- CuBSe2 (space group Pna21), Pm on Cu's site, in the growth that favours it most: r²SCAN with HSE06 band edges defect formation energy E^f for a mid-gap Fermi level 5.18 eV
- CuTmSi (space group P6_3/mmc, #194), (0001) facet, a half layer of Tm termination above CuSi: r2SCAN surface formation energy 1.77 J/m2
- Mg15Si (space group P-6m2, #187), (10-10) facet, Mg3Si termination above 4 Mg: r2SCAN work function 3.72 eV
- La0.5Gd1.5CuO4 (space group I4/mmm, #139), random solid solution: r2SCAN formation energy -2.87 eV atom⁻¹
- ilmenite SnTiO3, Sn_Ti, at the allowed chemical potentials that minimize its formation energy: r²SCAN+rVV10 with HSE06 band edges formation energy (charge 0, Fermi level at VBM) 0.66 eV
- CrCsP2O7 (space group P2_1/c, #14), (100) facet, O termination above O, from the bulk band edges: r²SCAN+U ionisation energy 6.97 eV
- SrBa5O6 (space group C2/m, #12), H_i: HSE06 transition level ε(+/-) measured from the VBM 2.82 eV, transition level ε(+/-) measured down from the CBM 0.66 eV
- CsCl-type ZnMn, (111) facet, a half layer of Mn termination above Zn: r2SCAN local moment on the manganese atoms nearest the surface 4.14 μ_B
- 4H-SnS2, S_Sn, at the allowed chemical potentials that minimize its formation energy: r²SCAN+rVV10 with HSE06 band edges (remark: further charges may be stable) defect formation energy E^f for a mid-gap Fermi level 1.77 eV
- monoclinic HfO2, Zr_Hf-Mg_Hf associate: r2SCAN binding energy for Mg_Hf^0 + Zr_Hf^0 → (Mg_Hf-Zr_Hf)^0 (energy cost of separating the pair) 0.03 eV, binding energy for Mg_Hf^2- + Zr_Hf^0 → (Mg_Hf-Zr_Hf)^2- (energy cost of separating the pair) 0.06 eV
- chalcopyrite AlAgSe2, H_i, at the allowed chemical potentials that minimize its formation energy: r²SCAN with HSE06 band edges (remark: further charges may be stable) defect formation energy E^f for a mid-gap Fermi level 1.72 eV
- C2H6BaN8O4 (space group C2/c, #15), Vac_H^0, 8f site at (0.24, 0.43, 0.59), H-rich conditions: r²SCAN+rVV10 unrelaxed formation energy E_f 3.15 eV, net magnetic moment change Δμ 1 μ_B
- GaMg2PN4 (space group Pmn2_1, #31), Li_Mg: HSE06 (remark: further charges may be stable) acceptor ionization energy (0/-) 0.73 eV, transition level ε(0/-) measured down from the CBM 3.31 eV
- Al2ZnSe3S (space group P1, #1), (001) facet, a half layer of Al termination above 2 Se, from the bulk band edges: r2SCAN ionisation energy 6.58 eV
- arsenopyrite-type RuSbTe (space group P2_1/c, #14), O_Te: r²SCAN with HSE06 band edges (remark: further charges may be stable) transition level ε(2+/+) measured from the VBM 0.14 eV, transition level ε(2+/+) measured down from the CBM 0.93 eV, transition level ε(+/0) measured from the VBM 0.43 eV, donor ionization energy (+/0) 0.64 eV, transition level ε(0/2-) measured from the VBM 0.83 eV, transition level ε(0/2-) measured down from the CBM 0.24 eV
- zircon-type HfSiO4, H_i-F_O associate: HSE06 metastable transition level ε(2+/+) measured from the VBM 5.74 eV, metastable transition level ε(2+/+) measured down from the CBM 1.50 eV, metastable transition level ε(+/0) measured from the VBM 2.13 eV, metastable donor ionization energy (+/0) 5.11 eV, metastable acceptor ionization energy (0/-) 6.79 eV, metastable transition level ε(0/-) measured down from the CBM 0.45 eV